{"formula": "Cl6 Cu1 Ni1 Tl2", "sg": "P-3m1", "xc": "r2SCAN+rVV10", "magnetization M [μB per atom]": 0.30}
{"formula": "Cr1 N2 Nb1", "sg": "Cm", "xc": "TM", "magnetization M [μB per atom]": 0.00}
{"formula": "Cs1 Te5 Ti1 U1", "sg": "Pmma", "case": "under biaxial strain of +1.6% in the (001) plane", "xc": "HSE", "magnetization M [μB per atom]": 0.31}
{"formula": "Ag1 Gd2 Zn1", "sg": "P4/mmm", "case": "under biaxial strain of -2% in the (001) plane", "xc": "r²SCAN", "magnetization M [μB per atom]": 3.79}
{"formula": "Mn2 Nb1 Te6", "sg": "C2/m", "xc": "PBEsol+SOC", "magnetization M [μB per atom]": 0.47}
{"formula": "Ge2Cu3ZnO6", "sg": "P4mm", "xc": "rVV10", "remark": "doubtful", "magnetization M [μB per atom]": 0.04}
{"formula": "Co3 Fe3 Pt2", "sg": "Fmmm", "case": "-2.25% biaxial strain in (010), no Poisson relaxation", "xc": "r²SCAN", "remark": "doubtful: it relaxed to a cell whose proportions differ from the given one's by over 8%", "magnetization M [μB per atom]": 1.93}
{"formula": "Te2 V1", "sg": "P63mc", "case": "under biaxial strain of +1.5% in the (0001) plane", "xc": "BEEF-vdW", "remark": "doubtful", "magnetization M [μB per atom]": 0.40}
{"formula": "Fe1 La1 O6 Ti2", "sg": "R3", "xc": "rSCAN", "magnetization M [μB per atom]": 0.30}
{"formula": "Ag3 Cu1 Ru2", "sg": "Amm2", "xc": "LDA", "magnetization M [μB per atom]": 0.00}
{"formula": "Au4 Mn1 Ti1 Zn2", "sg": "P4/mmm", "xc": "mBEEF", "magnetization M [μB per atom]": 0.60}
{"formula": "H6 K1 Mn1 Na1", "sg": "P42/mmc", "xc": "rMGGAC", "magnetization M [μB per atom]": 0.33}
{"formula": "Cd1 Ni1 O2", "sg": "Pmmm", "case": "cell parameters taken from MgNiO2", "xc": "TASK", "magnetization M [μB per atom]": 0.00}
{"formula": "CrNi2Te4", "sg": "C2/m", "xc": "optPBE-vdW", "magnetization M [μB per atom]": 0.33}
{"formula": "CsVAs2O7", "sg": "C2", "xc": "HSE", "magnetization M [μB per atom]": 0.18}
{"formula": "Au2 Fe1 In1", "sg": "Pmmm", "xc": "r²SCAN", "magnetization M [μB per atom]": 0.00}
{"formula": "Bi2 Mn1 O6", "sg": "P-31m", "xc": "PBEsol+U", "magnetization M [μB per atom]": 0.37}
{"formula": "Co2 Ga1 Ni1", "sg": "P4/mmm", "xc": "SCAN", "magnetization M [μB per atom]": 0.77}
{"formula": "Fe1 Ir1 Ni1 V1", "sg": "Pmmm", "case": "under biaxial strain of +0.5% in the (001) plane", "xc": "HLE17", "remark": "doubtful", "magnetization M [μB per atom]": 0.32}
{"formula": "Co7 Cu5", "sg": "P3m1", "xc": "optB86b-vdW", "magnetization M [μB per atom]": 0.90}
{"formula": "Eu1 Ir1 Pb1", "sg": "P4/nmm", "case": "at 4 GPa", "xc": "r²SCAN", "magnetization M [μB per atom]": 2.35}
{"formula": "Co4 Sb1 Sc5", "sg": "P4/mmm", "case": "antiferromagnetic order between adjacent (110) planes", "xc": "MS-PBEl", "magnetization M [μB per atom]": 0.00}
{"formula": "Ca1 Co1 La2 O12 Sr1 Te2", "sg": "R3", "xc": "r2SCAN50", "magnetization M [μB per atom]": 0.16}
{"formula": "B1 Pt4 U1", "sg": "P6/mmm", "case": "under biaxial strain of +0.5% in the (11-20) plane", "xc": "rMS-RPBEl", "remark": "doubtful: the cells may be in different spin or electronic states, so their differences needn't come from the stated change", "magnetization M [μB per atom]": 0.36}